Computed values

r2SCAN meta-GGA run on Hf4WN4 (I4/m), (310) surface finished: surface energy σ = 1.83 J/m²